Computed values

face-centered cubic lithium(001) surface, 10.8 Å film / MEAM (force field) / surface energy γ: 0.41 J/m2
MnP-type NiSi (space group Pnma), (100) surface, 5.0 Å film / MACE-MPA-0 (machine-learned potential) / surface energy γ: 1.99 J/m2
wolframite-type indium tantalate(010) surface, 11.6 Å film / r²SCAN+rVV10 / surface energy γ: 1.17 J/m2
orthorhombic TaVN2(100) surface (space group Imm2), 8.5 Å film / r²SCAN (remark: doubtful: it includes the strain energy of another functional's geometry) / surface energy γ: 3.45 J/m2
tetragonal ScAlN2(110) surface (space group P4/mmm), 6.5 Å film / r²SCAN (remark: doubtful: it includes the strain energy of another functional's geometry) / surface energy γ: 1.17 J/m2
bcc gold(111) surface, 16.2 Å film / PET-OMAD-S (machine-learned potential) / surface energy γ: 1.20 J/m2 [expt.: Au (fcc, Fm-3m): mean surface energy 1.4 J/m² (solid surface tension)]
zinc blende gallium bismuthide(110) surface, 6.7 Å film / RPBE (remark: doubtful: it includes the strain energy of another functional's geometry) / surface energy γ: 0.22 J/m2
orthorhombic Ca2MgPdZn(100) surface (space group Imm2), 4.4 Å film / PET-MAD-S 1.6 (machine-learned potential) / surface energy γ: 0.79 J/m2
zinc blende magnesium selenide(110) surface, 8.4 Å film / rSCAN (remark: doubtful: it includes the strain energy of another functional's geometry) / surface energy γ: 0.52 J/m2
tetragonal CdZnO2(110) surface (space group P4/mmm), 9.1 Å film / PW91 / surface energy γ: 0.58 J/m2
orthorhombic Cd3SSeTe(100) surface (space group Imm2), 8.9 Å film / PBEsol (remark: doubtful: it includes the strain energy of another functional's geometry) / surface energy γ: 0.30 J/m2
cubic tin (Sn) (space group Fm-3m), (110) surface, 6.8 Å film / r²SCAN / surface energy γ: 0.15 J/m2 [expt.: Sn (I41/amd): mean surface energy 0.673 J/m² (at melting point, in vacuum, zero creep)]
tetragonal TiNiCuZn(110) surface (space group P4mm), 6.5 Å film / PBEsol (remark: doubtful: it includes the strain energy of another functional's geometry) / surface energy γ: 1.66 J/m2
clinocervantite (antimony tetroxide), (001) surface, 3.9 Å film / PBEsol / surface energy γ: 0.92 J/m2
rhombohedral Cu4Al(0001) surface (space group R-3m), 10.4 Å film / EAM (force field) / surface energy γ: 1.14 J/m2
orthorhombic MgAl2(010) surface (space group Cmmm), 18.9 Å film / LDA (remark: doubtful: it includes the strain energy of another functional's geometry) / surface energy γ: 0.90 J/m2